Crystal & System & Functional & Remark & Result \\
\hline
a Si dangling bond (backed by three N) with As in place of the Si near the interface of SiO2 on Si3N4 & 2.0 Å into the amorphous Si3N4 from interface 1 & DFT (r2SCAN) & one site in one model; not checked against measurements & passivation reaction energy (negative if exothermic) exchanging atoms with grey As and Si (Fermi level at mid-gap of amorphous Si3N4) 0.89 eV \\
Si dangling bond (backed by three Si) with As in place of the Si near the interface of SiO2 on Si0.75Ge0.25(001) strained to Si & d$_{int}$ = 0.8 Å (in Si$_{0.75}$Ge$_{0.25}$, from interface #2) & hybrid DFT (HSE06) & one site in one model; not checked against measurements & passivation reaction energy (negative if exothermic) exchanging atoms with grey As and Si (Fermi level at mid-gap of Si0.75Ge0.25) -1.37 eV \\